At the r2SCAN level, monoclinic BaTa2Sb2O11 in Cm shows an average Ba-site bond length (6 nearest neighbors) of 2.804 Å.